DFT results

compound & case & functional & remark & result \\
\hline
Pb-substituted Si$_{3}$Ge (P-4m2, 1.04% of Si atoms replaced, dopant density 3.8×10²⁰ cm⁻³) & ordered alloy, periodic neutral dopants, site beside 2 Si and 2 Ge, undoped r2SCAN lattice, site symmetry mm2, no SOC & TASK on r2SCAN geometries & not checked against measurements; another form is close in energy, and other methods may prefer it & dopant scattering potential for electrons (rms matrix element times cell volume, between states 0.57 Å⁻¹ apart and 0.21 eV from the band edge) 51 eV Å³ \\
diamond (Fd-3m) with Sn_C defects at a concentration of 1.4×10²¹ cm⁻³ (site fraction 0.781%) & periodic dopants in charge state q = 0, undoped lattice parameters from r2SCAN, w/o SOC & LAK on r2SCAN geometries & not checked against measurements & dopant scattering potential for electrons (rms matrix element times cell volume, between states 0.88 Å⁻¹ apart and 0.00 eV from the band edge) 14 eV Å³ \\
F-43m GaP host with selenium incorporated at 3.12% of the phosphorus lattice positions (7.7×10²⁰ cm⁻³) & periodic dopants in charge state q = 0, undoped lattice parameters from r2SCAN, w/o SOC & HSE06 on r2SCAN geometries & not checked against measurements & dopant scattering potential for electrons (rms matrix element times cell volume, between states 1.15 Å⁻¹ apart and 0.03 eV from the band edge) 130 eV Å³ \\
2H-MoTe2 (P63/mmc) with W on 4.17% of the Mo sites (5.4×10²⁰ cm⁻³) & bulk layered crystal, periodic array of neutral dopants, at the undoped r2SCAN+rVV10 lattice, no spin-orbit coupling & HSE06 on r2SCAN+rVV10 geometries & not checked against measurements & dopant scattering potential for electrons (rms matrix element times cell volume, between states 0.59 Å⁻¹ apart and 0.02 eV from the band edge) 5 eV Å³ \\
wz-CdS (P6_3mc) with 2.78% Al substitution on the Cd sublattice, 5.5×10²⁰ cm⁻³ & periodic doping, neutral charge state, lattice vectors held at pristine r2SCAN+rVV10 values, SOC off & TASK on r2SCAN geometries & not checked against measurements & dopant scattering potential for electrons (rms matrix element times cell volume, between states 0.47 Å⁻¹ apart and 0.85 eV from the band edge) 56 eV Å³ \\
Zn2SnO4 (P4122) with Si on 6.25% of the Sn sites (7.7×10²⁰ cm⁻³) & periodic array of neutral dopants, at the undoped r2SCAN lattice, no spin-orbit coupling & r2SCAN & not checked against measurements & dopant scattering potential for electrons (rms matrix element times cell volume, between states 0.63 Å⁻¹ apart and 1.11 eV from the band edge) 38 eV Å³ \\
GaSb (F-43m) with Tl on 3.12% of the Ga sites (5.5×10²⁰ cm⁻³) & periodic array of neutral dopants, at the undoped r2SCAN+rVV10 lattice, no spin-orbit coupling & r2SCAN & not checked against measurements & dopant scattering potential for electrons (rms matrix element times cell volume, between states 0.89 Å⁻¹ apart and 0.14 eV from the band edge) 21 eV Å³ \\